Pd2Al3 in P-3m1, free-standing 1.25 nm diameter [0001] nanowire, 40 atoms per repeat, as Al24Pd16 by PBEsol on rescaled r2SCAN geometries (remark: this method missed its lab check on elements' work functions) -> work function 4.58 eV